Simulation summary

FeNi₂B₃ (space group Cmcm) / r²SCAN / incompressibility: 264 GPa